Calculated properties

compound; case; theory; remark; EB(F 1s) (adsorbate-free surface E_vac = 0, calibrated to one experimental line) [eV]
amorphous HfO2 with 6.7 F per nm²; "surface F atom (bonded to 2 Hf; 1.6 Å below the adsorbate-free surface's top heavy atom) beside reacted F2 (split into 2 × F (on Hf)), coverage 0.84 per nm²"; HSE06 ΔSCF on r2SCAN+rVV10 geometries; "its lab check passed, but had no case like this; one small patch, and a learned potential made the glass; the surface is metastable, as it has a lower form; other products may be lower"; 690.63